First-principles data

[HSE06 hybrid DFT] BaLu₂Ag₃ (P4/mmm, tetragonal): lowest zone-center optical phonon frequency (negative if imaginary) = 41.14 cm-1
[r2SCAN meta-GGA] YAuZn₂Ga (I4̄m2, tetragonal): lowest zone-center optical phonon frequency (negative if imaginary) = 51.64 cm-1
[MACE-MPA-0 (machine-learned potential)] BaSm₂O₃ (P3̄m1, trigonal): lowest zone-center optical phonon frequency (negative if imaginary) = 71.14 cm-1
[DFT-LDA] GaBiSe₄ (Cmmm, orthorhombic): lowest zone-center optical phonon frequency (negative if imaginary) = -80.72 cm-1
[r2SCAN meta-GGA] MgCdS₂ (P4/mmm, tetragonal): lowest zone-center optical phonon frequency (negative if imaginary) = 86.27 cm-1
[HSE06 hybrid DFT] BaMg₄Ga₂Si (P4/mmm, tetragonal): lowest zone-center optical phonon frequency (negative if imaginary) = 90.80 cm-1
[r2SCAN meta-GGA] chalcopyrite CuGaS₂, -3% uniaxial strain along [110]: lowest zone-center optical phonon frequency (negative if imaginary) = 83.62 cm-1
[HSE06 hybrid DFT] Pd₃In (Pm3̄m, cubic), +1.5% biaxial strain in the (111) plane, other dimensions held: lowest zone-center optical phonon frequency (negative if imaginary) = 107.4 cm-1
[HSE06 hybrid DFT] NbTaW₂Si₂ (Fmm2, orthorhombic), on the lattice of HfTaW2Si2: lowest zone-center optical phonon frequency (negative if imaginary) = 73.51 cm-1
[PET-OMat-S (machine-learned potential)] PdNiSi4 (R-3m) (remark: doubtful: it relaxed to a cell whose proportions differ from the given one's by over 8%): lowest zone-center optical phonon frequency (negative if imaginary) = 60.23 cm-1
[Stillinger-Weber (force field)] CdHg₃Te₄ (Amm2, orthorhombic), +3.6% shear strain between [001] and [100]: lowest zone-center optical phonon frequency (negative if imaginary) = 39.60 cm-1
[PBEsol+D3(BJ)] Mg₂Si (Fm3̄m, cubic), +2% biaxial strain in the (111) plane: lowest zone-center optical phonon frequency (negative if imaginary) = 278.4 cm-1
[r2SCAN meta-GGA] CaWO₄ (I4₁/a, tetragonal), +1.5% biaxial strain in the (001) plane: lowest zone-center optical phonon frequency (negative if imaginary) = 90.54 cm-1, mean clamped-ion dielectric constant = 3.561, static refractive index n(0) averaged over directions = 1.887, optical birefringence (extraordinary minus ordinary) = 0.007 [observed: unstrained CaWO4 (I41/a): refractive index = 1.91 (at 400 nm); unstrained CaWO4 (scheelite, I41/a): electronic permittivity = 3.75 (along c), size of the birefringence = 0.016 (at 589 nm, natural)]
[r2SCAN meta-GGA] InGa₂AlN₂As₂ (Pm, monoclinic), at 6 GPa: lowest zone-center optical phonon frequency (negative if imaginary) = 50.96 cm-1
[MACE-MPA-0 (machine-learned potential)] Ti₂NSb (R3m, rhombohedral): lowest zone-center optical phonon frequency (negative if imaginary) = 102.2 cm-1
[r2SCAN meta-GGA] Pb₄SnS₄Se (R3̄m, rhombohedral): lowest zone-center optical phonon frequency (negative if imaginary) = -43.15 cm-1
[r2SCAN meta-GGA] Pb4SSe2Te (R3m), at 1.5 GPa: lowest zone-center optical phonon frequency (negative if imaginary) = 35.09 cm-1
[EAM (force field)] Ni₂CuAl (Fm3̄m, cubic): lowest zone-center optical phonon frequency (negative if imaginary) = 177.7 cm-1
[DFT (PBEsol)] MgHgZn₂S₄ (P3m1, trigonal): lowest zone-center optical phonon frequency (negative if imaginary) = 32.28 cm-1
[PET-MAD-S 1.6+D3(BJ) (machine-learned potential)] AgAlSiO₄ (I4̄, tetragonal): lowest zone-center optical phonon frequency (negative if imaginary) = 74.21 cm-1, lattice thermal conductivity at 300 K, averaged over x, y and z = 3.376 W/m-K, κL perpendicular to c at 300 K = 3.621 W/m-K, c-axis phonon thermal conductivity κph at T = 300 K = 2.886 W/m-K, direction-averaged lattice contribution to the thermal conductivity at 300 K with every element isotopically pure = 3.383 W/m-K
[HSE06 hybrid DFT] MgCd₂Zn₂Te₅ (R3m, rhombohedral): lowest zone-center optical phonon frequency (negative if imaginary) = 23.74 cm-1
[DFT (PBEsol)] SrLaAu₂Sb₂ (P3̄m1, trigonal): lowest zone-center optical phonon frequency (negative if imaginary) = 46.14 cm-1, basal-plane resistivity due to electron-phonon scattering at 300 K = 72.10 μΩ·cm, phonon-limited electrical resistivity ρc at 300 K = 344.2 μΩ·cm, electron-phonon coupling constant λ = 0.584, conduction-electron mean free path at 300 K = 3.618 nm
[PET-MAD-S 1.6 (machine-learned potential)] FrScS₂ (P6₃/mmc, hexagonal), on the lattice of FrScSe2: lowest zone-center optical phonon frequency (negative if imaginary) = 25.22 cm-1
[PET-OMAD-S (machine-learned potential)] Ti2Co3NiAl6 (I4mm), at 1.5 GPa: lowest zone-center optical phonon frequency (negative if imaginary) = 151.7 cm-1
[LC-ωPBE+SOC] Ag2CaPbBr6 (R3): lowest zone-center optical phonon frequency (negative if imaginary) = 29.87 cm-1
[HSE06 hybrid DFT] Sc2Cu3Zn (P-3m1): lowest zone-center optical phonon frequency (negative if imaginary) = 74.09 cm-1
[rVV10] YCdNS (R-3m), on the lattice of YZnNS: lowest zone-center optical phonon frequency (negative if imaginary) = 53.69 cm-1
[MACE-MPA-0 (machine-learned potential)] Cs₂NaTa₃O₉ (P3̄m1, trigonal): lowest zone-center optical phonon frequency (negative if imaginary) = -189.0 cm-1
[HSE06 hybrid DFT] MgRuIn (Pmmm, orthorhombic): lowest zone-center optical phonon frequency (negative if imaginary) = 130.4 cm-1
[MACE-MPA-0 (machine-learned potential)] CaTiCu₂ (P4/mmm, tetragonal): lowest zone-center optical phonon frequency (negative if imaginary) = 101.7 cm-1
[r2SCAN+D3(BJ)] ZrSn₂S₅Se (P3m1, trigonal), -0.8% biaxial strain in the (0001) plane: lowest zone-center optical phonon frequency (negative if imaginary) = 21.24 cm-1
[r2SCAN meta-GGA] MgCu₂Zn₂O₅ (R3m, rhombohedral), on the lattice of MgCd2Zn2O5: lowest zone-center optical phonon frequency (negative if imaginary) = 59.25 cm-1